Computed values

Compound, Symmetry, Case, Method, Remark, Result
Mo2TiS5Se, "Cm, monoclinic", -, r2SCAN+D3(BJ), -, mean atomic volume 18.5 Å3/atom
MgV2O6 (magnesium metavanadate), "C2/c, monoclinic", "Mg-site In, 1 out of 4", r2SCAN meta-GGA, -, total spin magnetic moment of the cell 1 μ_B; max. atomic spin moment ms 0.196 μ_B
eulytine (bismuth orthosilicate), -, "Bi-site Mg, 1 out of 8", r2SCAN meta-GGA, -, "lattice parameter a 10.23 Å; doped-site bond distance d_avg, averaged over the 3 nearest neighbours 1.989 Å; relative change in mean atomic volume -2.384 %"
Ag3Sn, P63/mmc, "(10-10) surface, 10.3 Å film", HSE06 hybrid DFT, doubtful, DOS within ~0.2 eV of EF 0.348 states/eV per atom